First-principles data

- P42/mnm Bi2MgO6(101) deposited on Cmc21 Zn2PN3(100): r2SCAN+rVV10 with HSE06 band edges VBM of Bi2MgO6 relative to Zn2PN3 -1.02 eV, CBM of Bi2MgO6 relative to Zn2PN3 -4.16 eV
- Pnma GeS(001) deposited on Pna21 MgSiN2(010): r2SCAN+rVV10 with HSE06 band edges VBM of GeS relative to MgSiN2 1.66 eV, CBM of GeS relative to MgSiN2 -2.24 eV
- F-43m ZnTe(110) deposited on F-43m InP(110): r2SCAN+rVV10 VBM of ZnTe relative to InP 0.36 eV
- R-3m RbLaSe2(11-20) deposited on P-3m1 ThCu2P2(10-11): r2SCAN+rVV10 with HSE06 band edges VBM of RbLaSe2 relative to ThCu2P2 -1.64 eV, CBM of RbLaSe2 relative to ThCu2P2 0.88 eV
- R-3m RbSmO2(10-14) deposited on Pnma CaSnO3(100): r2SCAN+rVV10 with HSE06 band edges (remark: 4f levels left out) VBM of RbSmO2 relative to CaSnO3 0.78 eV, CBM of RbSmO2 relative to CaSnO3 1.45 eV
- Pnma Ca3SiO(100) deposited on F-43m GaP(110): r2SCAN+rVV10 with HSE06 band edges VBM of Ca3SiO relative to GaP 0.91 eV, CBM of Ca3SiO relative to GaP -0.75 eV
- Pnma Sb2S3(100) on Pna21 CdP2(100): r2SCAN+rVV10 with HSE06 band edges VBM of Sb2S3 relative to CdP2 -0.73 eV, CBM of Sb2S3 relative to CdP2 -1.06 eV
- Pa-3 RuS2(100) deposited on P-3m1 La2O2S(01-11): r2SCAN+rVV10 with HSE06 band edges VBM of RuS2 relative to La2O2S 0.51 eV, CBM of RuS2 relative to La2O2S -1.82 eV
- F-43m AlP(110) deposited on Pmn21 AgCd2GaS4(100): r2SCAN+rVV10 with HSE06 band edges VBM of AlP relative to AgCd2GaS4 0.07 eV, CBM of AlP relative to AgCd2GaS4 0.11 eV
- P4/nmm BaHBr(001) deposited on I4/mmm Sr2TiO4(001): r2SCAN+rVV10 with HSE06 band edges VBM of BaHBr relative to Sr2TiO4 -1.28 eV, CBM of BaHBr relative to Sr2TiO4 -0.74 eV
- Pnma Zr3N4(100) deposited on P-31m CdAs2O6(10-10): r2SCAN+rVV10 with HSE06 band edges VBM of Zr3N4 relative to CdAs2O6 3.17 eV, CBM of Zr3N4 relative to CdAs2O6 0.90 eV
- Fm-3m SrF2(111) on I222 Ag2BaSnS4(010): r2SCAN+rVV10 with HSE06 band edges VBM of SrF2 relative to Ag2BaSnS4 -4.71 eV, CBM of SrF2 relative to Ag2BaSnS4 3.04 eV
- C2/m Ga2O3(100) deposited on Pbam PbZrO3(001): r2SCAN+rVV10 with HSE06 band edges VBM of Ga2O3 relative to PbZrO3 -1.22 eV, CBM of Ga2O3 relative to PbZrO3 -0.59 eV
- P42/nmc HfO2(100) deposited on Fddd Sc2S3(001): r2SCAN+rVV10 with HSE06 band edges VBM of HfO2 relative to Sc2S3 -1.61 eV, CBM of HfO2 relative to Sc2S3 2.76 eV
- F-43m InAs(110) on P-4m2 InGaSb2(100) [zincblende (110)]: r2SCAN+rVV10 (remark: not checked against measurements) VBM of InAs relative to InGaSb2 -0.67 eV, CBM of InAs relative to InGaSb2 -0.50 eV
- R-3m NaErS2(10-14) on I-4 Cu2ZnSnSe4(001): r2SCAN+rVV10 with HSE06 band edges (remark: 4f levels left out) VBM of NaErS2 relative to Cu2ZnSnSe4 -1.29 eV, CBM of NaErS2 relative to Cu2ZnSnSe4 1.08 eV